TiZr$_2$HfO$_8$ (Cm), ε_[100] = -3.6%, uniaxial / r2SCAN / strain energy 6.364 meV atom⁻¹ / σ$_{uniaxial}$ (tensile > 0) -3.995 GPa
Nb$_4$Sb$_2$O (P$\bar{6}$m2) / MS2 / volume per atom 18.4 Å³/atom
Zn$_5$PbS$_6$ (P3m1) / MACE-MPA-0+D3(BJ) (machine-learned potential) / ΔH$_f$ -0.76 eV per atom
WO$_2$ (P2$_1$/c) / PBE / density ρ 11.73 g/cm³ / mean nearest-neighbour distance 2.038 Å / a-axis length 4.845 Å / b-axis lattice constant 4.560 Å / c 5.743 Å / β (conventional cell) 105.5 deg; vs experiment: density = 10.8 g/cm³ (monoclinic, 298 K), a = 4.86, c = 2.77 Å (distorted rutile, rutile-type tetragonal cell of distorted structure, on the paper's own axes)
half-Heusler CoTiSb, at 2 GPa / LDA+U+SOC / electron effective mass m* 1.68 m_e
CSi$_2$ (C2/m) / LDA / volume per atom 12.8 Å³/atom
SnTiCs$_4$Cl$_{12}$ (P4/mmm), at 1 GPa / PBEsol / a-axis length 7.099 Å / c 10.01 Å / density ρ 3.698 g/cm³ / mean nearest-neighbour distance 2.643 Å / shortest Cs nearest-neighbour distance 3.530 Å / maximum first-shell Cs–neighbour separation r$_{max}$ 3.564 Å
BiSb$_3$Te$_6$ (R$\bar{3}$m) / PET-OMat-S+D3(BJ) (machine-learned potential) / ΔH$_f$ -0.15 eV per atom
NbTiHf$_2$N$_4$ (Pmn2$_1$), biaxially strained by -1% in the (001) plane / PBE / density of states N(E) averaged over approximately E$_F$ ± 0.4 eV 0.353 states/eV per atom / strain energy 4.356 meV atom⁻¹ / ⟨σ$_∥$⟩ (tension positive) -6.228 GPa
ZrSe$_2$, 2D sheet / rSCAN / electron affinity χ 5.20 eV
Zr$_4$S$_7$Se (Pm) / PBE+D3(BJ) / reciprocal of the direction-averaged inverse hole effective mass 0.340 m_e
TlKCl$_2$ (P$\bar{3}$m1), in the unit cell of KTlBr$_2$ / r2SCAN / reciprocal of the direction-averaged inverse hole effective mass 1.760 m_e
hcp Ru, biaxially strained by +1% in the (0001) plane / optB88-vdW (remark: without LO-TO splitting) / top zone-centre optical mode 254 cm⁻¹
Al$_2$InP$_3$ (P3m1) / PBEsol / second-order elastic constant C$_{33}$ 152.1 GPa / second-order elastic constant C$_{44}$ 35.34 GPa / VRH Poisson's ratio 0.282 / empirically estimated Vickers hardness 6.092 GPa / longitudinal wave speed c$_L$ in a polycrystal 6.361 km s⁻¹ / transverse acoustic velocity v$_T$ in polycrystalline form 3.502 km s⁻¹
TiSnPb$_2$O$_6$ (Fm$\bar{3}$m), at 3 GPa / PBEsol+SOC / volume per atom 12.5 Å³/atom
SnZrSe$_4$ (I$\bar{4}$), biaxially strained by +3% in the (110) plane / PBEsol / volume per atom 31.2 Å³/atom
AuYNa$_2$Cl$_6$ (Fm$\bar{3}$m) / SevenNet-0 (machine-learned potential) (remark: without LO-TO splitting) / top zone-centre optical mode 301 cm⁻¹
Fe$_2$YB (P6$_2$22) / PBE / a-axis length 5.309 Å / c 6.808 Å
Hf3ZrO8 (I-42m) / revPBE (remark: doubtful: it includes the strain energy of another functional's geometry) / energy difference ΔE with respect to the Pmm2 ordered configuration 0.095 meV atom⁻¹
AlY$_2$As$_3$ (P$\bar{6}$m2) / PBE+SOC / density of states N(E) averaged over approximately E$_F$ ± 0.2 eV 0.203 states/eV per atom
Sn$_2$LaKO$_6$ (P4/mmm), (110) plane strained biaxially by +1.5%, remaining dimensions unchanged / PET-OMat-S+D3(BJ) (machine-learned potential) / strain energy 6.532 meV atom⁻¹ / ⟨σ$_∥$⟩ (tension positive) 4.933 GPa
SnSc$_2$PtO$_6$ (P$\bar{6}$m2) / PBE / computed bandgap energy 0.00 eV
CrCsP$_2$Te$_7$ (C2), [100] axis strained by +2%, remaining dimensions unchanged / PBE / mean nearest-neighbour distance 2.678 Å / shortest Cr nearest-neighbour distance 2.682 Å / maximum first-shell Cr–neighbour separation r$_{max}$ 2.765 Å
ZrNbN2 (P-6m2), -1% biaxial strain in the (0001) plane / PBEsol / a-axis length 3.012 Å / c 5.545 Å / density ρ 8.088 g/cm³ / mean nearest-neighbour distance 2.205 Å / shortest Zr nearest-neighbour distance 2.262 Å / maximum first-shell Zr–neighbour separation r$_{max}$ 2.262 Å